DFT results

When a lone Pt ad-atom on Al(100) is calculated with r2SCAN+rVV10 (remark: this method missed its lab check on barriers; the adatom is partly embedded, or the surface buckles under it), the ΔE_hop, easy direction is 2.283 eV. We ran HSE on vanadium incorporated on the hafnium sublattice in zircon-type HfSiO₄ (net spin 2 μB at charge -1 and 3 μB at charge -2) and found that its mass-weighted lattice relaxation ΔQ between the -1 and -2 charge states is 2.44 amu^½ Å and its maximum atomic displacement between charge states -1 and -2 is 0.28 Å. We ran ωB97X-D3(BJ) on RhH(PF₃)₃ + HCl → RhH₂Cl(PF₃)₃ (gas phase, oxidative addition) and found that its 298 K reaction entropy at 1 bar is -155.9 J/(mol K) and its ΔZPE_rxn is 11.8 kJ/mol. When the reaction SiH4* → SiH3* + H* on Co/Si-terminated CoSi(100) precovered with 4.3 PF3 per nm² (1.17 nm² cell) is calculated with rev-vdW-DF2 (remark: this method missed its lab check on clean surfaces' barriers; the clean surface's value is doubtful), the change in apparent activation energy relative to the clean surface, both measured from the gas phase is 0.07 eV. When a nearest-neighbor C_N–B_Al pair in AlN (charge +2, spin 1/2, about Cs symmetry, nucleus: N with 1 C at 1.53 Å and 3 Al at 1.88 to 2.02 Å, 1.53 Å from the atom with the most spin) is calculated with r2SCAN on HSE06 geometries (remark: in a test radical the isotropic part was over 25% off the all-electron value), the isotropic hyperfine parameter A_iso of ¹⁴N is 4.72 MHz and the ¹⁴N dipolar HFCC A_dip (A∥ = A_iso + 2A_dip) is 4.09 MHz. When Si_db + S (site back-bonded to three Si) near the interface of a HfO₂ film on a Si(001) substrate (0.6 Å into the Si from interface 1, the upper (001) face of Si against HfO2) is calculated with HSE (remark: one site in one model; a nearby site is lower; a lower state of another sort isn't counted; the site was built around H, so may be tight; a lower structure may be missing; the passivant also bonds to other atoms; the defect moves or rebonds away from this site; not checked against measurements), the S detachment energy to a free atom (electron chemical potential at the Si valence band top, positive if bound) is 3.84 eV. When an O atom (neighbours Ga at 1.83 Å (which has 4 O), Zn at 1.93 Å (4 O), Zn at 1.98 Å (4 O); 2.61 Å from the defect) at interstitial H (charge -1; as H on metal; nearest metals Ga at 1.6 Å, Ga at 2.0 Å, Ga at 2.9 Å, In at 3.0 Å and Zn at 3.3 Å) in amorphous In-Ga-Zn oxide (In:Ga:Zn = 1:3:6) is calculated with r²SCAN (remark: such values missed their lab check; a learned potential made the glass; usually not the lowest form at this charge), the C_Q (e²qQ/h) of ¹⁷O is 5.78 MHz and the electric-field-gradient (EFG) asymmetry η is 0.37. We ran HSE on polar Pca2₁ ZrO₂ with cation-site fractions of 6.25% Ca and 12.5% Nb (stress-free, one quasi-random Zr26Nb4Ca2O64 cell) (remark: not checked against measurements) and found that its a-axis lattice constant is 5.273 Å, its lattice constant b is 5.049 Å and its c-axis lattice constant is 5.095 Å.